First-principles data

Compound & Space group & Case & Functional & Remark & Average electron effective mass [mₑ] & experiment \\
\hline
monoclinic GeN$_{2}$OSi & Cm & under biaxial strain of -2.25% in the (100) plane & r2SCAN & - & 0.42 & - \\
vacancy-ordered double perovskite Br$_{6}$K$_{2}$Sn & Fm$\bar{3}$m & - & GLLB-SC & - & 0.38 & - \\
CdSe$_{2}$Sn & - & two-dimensional crystal & r2SCAN & - & 0.32 & - \\
Y6ScInN8 & C2/m & +4.5% uniaxial strain along [100] & r2SCAN & - & 0.29 & - \\
trigonal Bi$_{2}$GeSb$_{2}$Te$_{7}$ & P3m1 & - & rVV10 & doubtful: the gap is so narrow that the bands may be inverted & 0.11 & - \\
monoclinic As$_{2}$Te$_{3}$ & C2/m & +1.6% [100] uniaxial strain, lateral dimensions fixed & LDA & doubtful: the gap is so narrow that the bands may be inverted & 0.16 & unstrained As2Te3 (C2/m): electron mass = 0.36 m_e (300 K) \\
GaVC2 & Cm & +1.5% biaxial strain in the (001) plane & r2SCAN & - & 1.20 & - \\
GeSb$_{2}$Te$_{4}$ & - & two-dimensional crystal, under an in-plane biaxial strain of +0.75% & PBE & doubtful: the gap is so narrow that the bands may be inverted & 0.09 & - \\